First-principles data

Crystal & Symmetry & Case & Method & Remark & Result \\
\hline
trigonal NbMo₂ReS₈ & P3m1, trigonal & - & DFT (LDA) & - & density of states within about 0.4 eV of the Fermi level 0.391 states/eV per atom \\
Hf$_{3}$Ti$_{2}$Ga$_{3}$ & P6$_{3}$/mcm & +2.4% biaxial strain in the (0001) plane, other dimensions held & DFT (r2SCAN) & doubtful: the average over energy may be far from the value at the Fermi level itself, and can even change the other way & density of states within about 0.4 eV of the Fermi level 0.839 states/eV per atom \\
SiGe$_{2}$Sb$_{4}$ & P2$_{1}$/m & - & rSCAN & - & density of states within about 0.4 eV of the Fermi level 0.343 states/eV per atom \\
Y$_{2}$Sc$_{5}$N$_{7}$ & R$\bar{3}$m & - & DFT (LDA) & - & density of states within about 0.4 eV of the Fermi level 0.048 states/eV per atom \\
LiAg$_{2}$Sn & P4$_{2}$/mmc & - & DFT (r2SCAN) & - & density of states within about 0.4 eV of the Fermi level 0.227 states/eV per atom; energy relative to the Fm-3m order 103.0 meV/atom \\
SrCa$_{2}$Cu$_{3}$O$_{6}$ & Cmmm & - & DFT (r2SCAN) & - & density of states within about 0.4 eV of the Fermi level 0.177 states/eV per atom \\
hexagonal Mo₃ReS₈ & P6̄m2, hexagonal & - & optB88-vdW & - & density of states within about 0.4 eV of the Fermi level 0.257 states/eV per atom \\
W$_{3}$MoSi$_{8}$ & C2/m & at 4 GPa & DFT (PBE) & - & density of states within about 0.4 eV of the Fermi level 0.131 states/eV per atom \\